Computed values

## rhombohedral Mg4ZrNb3N8 (R-3m)
GGA-PBEsol results
electronic DOS in a window of about ±0.4 eV centered on the Fermi energy: 0.275 states/eV per atom

## BaGa2Ge2 (Cmcm)
GGA-PBEsol results
remark: without LO-TO splitting
top zone-centre optical mode: 247 1/cm

## rhombohedral SnGeIn4Se8 (R3m), neutral point defect V_Se (next to 4 In), 28-atom supercell, elemental reference states
GGA-PBEsol results
formation energy E_f: 1.41 eV

## WRh3 (P63/mmc), Ga substituting for W, 16.7% Ga
GGA-PBEsol results
electronic DOS in a window of about ±0.4 eV centered on the Fermi energy: 0.692 states/eV per atom

## monoclinic ZrTi3Nb3 (P2_1/m)
vdW-DF-cx results
electronic DOS in a window of about ±0.4 eV centered on the Fermi energy: 1.465 states/eV per atom

## trigonal ScGaAl2O6(10-10) surface (P-3m1), 8.2 Å thick
HSE results
ionization potential (IP): 7.22 eV

## tetragonal BaRhIrSn2 (I-4m2)
PET-OMat-S (machine-learned potential) results
modulus of rigidity (Hill average): 28.27 GPa
aggregate Young's modulus Y (VRH): 72.94 GPa
second-order elastic constant C11: 106.8 GPa
second-order elastic constant C12: 39.07 GPa
second-order elastic constant C13: 43.63 GPa
second-order elastic constant C33: 66.84 GPa

## Li3SbNi2O6 (C2/m), (010) surface, 4.5 Å film
r2SCAN+SOC results
maximum atom-resolved spin moment: 1.613 μ_B
maximum on-site orbital magnetic moment (absolute value): 0.085 μ_B